Calculated properties

Within PBE, monoclinic dilithium carbonate (space group C2/m) is found to have a mean interatomic distance between lithium and its 6 nearest neighbouring atoms of 2.195 angstrom.